{"compound": "TaMoCo2", "space_group": "P21/m", "method": "r2SCAN", "mean distance from the Mo site to its 7 nearest neighbours [Å]": 2.580}